graphite (0001), one impact of a neutral 48 eV Ar atom, incident along the normal, aimed at a point 0.1 Å from the middle of the widest gap between the top atoms, on a line that passes 1.32 Å from C at the top and 1.36 Å from C at the top, slab at 0 K, at the moment of the greatest force on the projectile by r2SCAN+rVV10 on r2SCAN geometries (remark: not checked against measurements; one trajectory, not a mean) → P.E. w.r.t. the resting slab and a non-interacting projectile 21.94 eV
clean Si₀.₅Ge₀.₅(100)-p(2×2) surface with buckled dimers, one impact of a neutral 25 eV Ar atom, incident along the normal, on a line that passes 0.68 Å from Ge 4.4 Å below the top and 1.25 Å from Si 5.8 Å below the top, slab at 0 K, at the moment of the greatest force on the projectile by r2SCAN meta-GGA (remark: not checked against measurements; one trajectory, not a mean) → P.E. w.r.t. the resting slab and a non-interacting projectile 17.54 eV
W(100) without adsorbates, one impact of a neutral 25 eV He atom, incident along the normal, on a line that passes 1.41 Å from W at the top and 1.74 Å from W at the top, slab at 0 K, at the moment of the greatest force on the projectile by r2SCAN+rVV10 on r2SCAN geometries (remark: not checked against measurements; one trajectory, not a mean) → P.E. w.r.t. the resting slab and a non-interacting projectile 20.11 eV
initially clean buckled-dimer Si(100)-p(2×2) with 13.5 F atoms added per nm², one impact of a neutral 50 eV Ar atom, incident at 75° from the normal, on a line that passes 1.42 Å from F 0.9 Å above the top and 1.69 Å from F 0.3 Å above the top, slab at 0 K, at the moment of the greatest force on the projectile by RPBE on r2SCAN geometries (remark: not checked against measurements; one trajectory, not a mean) → P.E. w.r.t. the resting slab and a non-interacting projectile 4.48 eV